{"formula": "RuRh", "sg": "P-3m1", "xc": "DFT-PBEsol", "phonon-induced electrical resistivity parallel to the basal plane at 300 K [μΩ cm]": 7.821, "phonon contribution to the c-axis resistivity at 300 K [μΩ cm]": 11.62, "electron-phonon interaction constant lambda": 0.443, "electronic MFP λ_e (T = 300 K) [nm]": 6.741}
{"formula": "CaNi2P2", "sg": "I4/mmm", "xc": "DFT-PBE", "atomic volume [Å3/atom]": 14}